First-principles data

At the r²SCAN on HSE06 geometries level, Au on Si's site next to interstitial H in diamond cubic Si [Fd-3m] (charge +1, spin 1/2, about C1 symmetry, nucleus: Si with 4 Si at 2.35 to 2.36 Å, 3.8 Å from the atom with the most spin) shows an integrated spin magnetization in the atom's Voronoi volume of 0.033 electrons.
According to PBEsol on HSE06 geometries, a carbon–silicon divacancy (Va_C–Va_Si) in β-silicon carbide (3C polytype, charge +1, spin 3/2, about C3v symmetry, nucleus: Si with 4 C at 1.85 to 1.89 Å, 1.85 Å from the atom with the most spin, mean of 3 alike) (remark: a state with opposed spins is lower; not HSE06's ground state) has an integrated spin magnetization in the atom's Voronoi volume of 0.014 electrons.
At the DD-PBE0 on HSE06 geometries level, a vacant O site in baddeleyite-type hafnium oxide (charge -2, spin 1, on the O site with 4 Hf at a mean 2.20 Å, about C1 symmetry, nucleus: Hf with 6 O at 2.06 to 2.28 Å, 3.86 Å from the atom with the most spin) (remark: the ground state is unsure) shows an integrated spin magnetization in the atom's Voronoi volume of 0.168 electrons.
At the r²SCAN on HSE06 geometries level, the C-Sn pair (C_O–Sn_Si) in α-quartz silica (charge -1, spin 1/2, about C1 symmetry, nucleus: Sn with 3 O at 1.96 Å and 1 C at 2.02 Å, part of the defect, 2.02 Å from the atom with the most spin) shows an integrated spin magnetization in the atom's Voronoi volume of 0.025 electrons.
According to r²SCAN on HSE06 geometries, a nitrogen–silicon divacancy (Va_N–Va_Si) in beta-silicon nitride [No. 176] (charge 0, spin 1/2, on the N site with 3 Si at a mean 1.73 Å, about Cs symmetry, nucleus: Si with 4 N at 1.63 to 1.77 Å, 4.28 Å from the atom with the most spin, mean of 2 alike) has an integrated spin magnetization in the atom's Voronoi volume of 0.003 electrons.
According to PBEsol on HSE06 geometries, the P-vacancy pair (P_Si–Va_Si) in zinc-blende SiGe [No. 216] (an ordered alloy, charge 0, spin 1/2, about C1 symmetry, nucleus: P with 4 Ge at 2.38 to 2.44 Å, part of the defect, 4.58 Å from the atom with the most spin) (remark: the ground state is unsure) has an integrated spin magnetization in the atom's Voronoi volume of 0.004 electrons.